| Compound | Symmetry | Method | DOS within ~0.4 eV of E$_F$ [states/eV per atom] |
|---|---|---|---|
| tetragonal Sr$_2$Ir$_2$AlSi | P4mm | LAK | 0.447 |
| tetragonal Li$_2$HfIn$_3$ | P4/mmm | optB86b-vdW | 0.408 |